Simulation summary

Formula, Symmetry, Theory, Enthalpy of formation [eV per atom]
monoclinic Hf3Pd4P4, "Pm, No. 6", DFT (r2SCAN), -1.00
tetragonal VPd5Al, "P4/mmm, No. 123", DFT (r2SCAN), -0.46
tetragonal SrNi2Al9, "I4_1/amd, No. 141", DFT (r2SCAN), -0.34
rhombohedral Mg2Rh3Ge2, "R3m, No. 160", DFT (r2SCAN), -0.56